1. AlF$_3$, recoiling Al atom, α-AlF$_3$, CN = 6 (F), 176 atoms, 0 K, knock-on along the Miller–Bravais direction [-0.28 1 -0.72 -0.28], 24° from the closest bond, miss distance 0.8 Å to the F atom 1.6 Å in front, one MD run with 74 eV PKA energy: RPBE on r2SCAN geometries (remark: not checked against measurements) stored defect energy after relaxation 12.49 eV
2. amorphous InGaZnO_x (In/Ga/Zn molar ratio 1/1/4), O atom (bonded to 2 In and 2 Zn; 3.31 Å from the defect) at an O vacancy (charge +2; the missing O was bonded to 2 In and 2 Zn; nearest metals Zn at 2.2 Å, Zn at 2.2 Å, Ga at 2.7 Å, In at 2.8 Å and In at 2.9 Å): r2SCAN (remark: such values missed their lab check; a learned potential made the glass) ¹⁷O quadrupole coupling constant (C_Q) 2.19 MHz, η$_Q$ 0.86